Computed values

PBE gives Al2Sc3N5 (C2/m) (remark: doubtful: it includes the strain energy of another functional's geometry) a formation energy of -1.57 eV per atom.